Simulation summary

Compound; Symmetry; Functional; Wavenumber shift per unit pressure of the highest-lying mode [cm-1/GPa]; −d ln ω_max/d ln V; Minimum Grüneisen coefficient of vibrational modes with wavenumbers of at least 50 cm-1; B_0 [GPa]
MnTi4(PO4)6; R-3, no. 148; r2SCAN+U; 5.0; 0.45; -8.4; 113